Computed values

Crystal; Symmetry; Method; Result
NaAg3Br3I; Cm; r2SCAN meta-GGA; energy of formation -0.80 eV per atom
Si₇C; Amm2; HSEsol; density of states within about 0.2 eV of the Fermi level 0.033 states/eV per atom
Rb₂MgZn₂Se₄; C2/m; SevenNet-l3i5 (machine-learned potential); volume 27.5 Å³ per atom
KCa₂InBr₆; R3; MACE-MPA-0 (machine-learned potential); "elastic constant C44 10.21 GPa; Poisson's ratio (Hill average) 0.323; longitudinal speed of sound in a polycrystal 2.932 km/s; transverse speed of sound in a polycrystal 1.500 km/s; elastic Debye temperature 151.2 K"